crystal; space group; method; formation energy from the elements [eV atom⁻¹]
RhIrPt; No. 107; DFT (r2SCAN); -0.02
CaSiN2; P41212; DFT (r2SCAN); -1.42